First-principles data

rVV10 gives tetragonal AlCo2Zr (I4/mmm) a density of states within about 0.4 eV of the Fermi energy of 0.530 states/eV per atom, a spin polarisation in the vicinity of the Fermi level of 48.36 % and a largest local spin magnetic moment μ_spin of 0.610 Bohr magnetons.
hybrid DFT (HSE06) gives A15 Mo3Al (Pm-3n) a density of states within about 0.4 eV of the Fermi energy of 0.367 states/eV per atom.
MS-PBEl gives WVC2 (P-6) a density of states within about 0.4 eV of the Fermi energy of 0.361 states/eV per atom.
DFT (PBEsol) predicts that rhombohedral Pt3O8 (R-3) has a density of states within about 0.4 eV of the Fermi energy of 0.633 states/eV per atom, a G_Hill of 92.64 GPa, a Hill-averaged Young's modulus of 227.6 GPa, a single-crystal elastic constant C11 of 241.6 GPa, a single-crystal elastic constant C12 of 76.68 GPa and a single-crystal elastic constant C13 of 83.83 GPa.